Simulation summary

FeNiB2 (Pmc21) by DFT (PBE) -> formation energy -0.33 eV per atom
Ba6HfTiO10 (I-42m) by DFT (PBE) -> formation energy -2.88 eV per atom
MgZnSSe (P3m1) by DFT (PBEsol) -> formation energy -1.00 eV per atom
tritin tetranitride (Sn3N4) (P31c) by SevenNet-0+D3(BJ) (machine-learned potential) -> formation energy 0.15 eV per atom